Computed values

[scalar-relativistic r2SCAN] an isolated pair of neutral Be and Sc atoms, lowest electronic state found, classical scattering by the repulsive part of the potential, Be striking Sc at rest, by laboratory energy (remark: not checked against measurements): nuclear stopping cross section (at 120 eV) = 61.9 eV Å², nuclear stopping cross section (at 360 eV) = 91.7 eV Å², nuclear stopping cross section (at 1200 eV) = 119 eV Å², nuclear stopping cross section (at 3601 eV) = 132 eV Å²
[r2SCAN+rVV10//rev-vdW-DF2] elementary step CHNH* + * → CNH* + H* on Ru(0001) (remark: not checked against measurements): reaction energy (each species adsorbed separately) = -0.03 eV
[PBE0-D3(BJ)//ωB97X-D3(BJ)] unimolecular decomposition of TeHCl(g) to TeH(g) and Cl(g) (remark: not checked against measurements): bond dissociation energy at 0 K = 2.51 eV
[harmonic transition-state theory on r2SCAN+rVV10//rev-vdW-DF2] the reaction Ir(CH2CHCHCH2)(Cp)* + O* → Ir(cyclo[CCHCHCHCH])(CH2CHCHCH2)* + OH* on Ir(111) (remark: the same calculation in rev-vdW-DF2 missed its lab check on barriers; a lower path, on which other bonds change too, may exist): log10 of the forward rate constant in s⁻¹ (200 °C, per site at unit coverages) = 4.9, log10 of the forward rate constant in s⁻¹ (300 °C, per site at unit coverages) = 6.4, log10 of the forward rate constant in s⁻¹ (400 °C, per site at unit coverages) = 7.5, log10 of the backward rate constant in s⁻¹ (300 °C, per site at unit coverages) = -21.6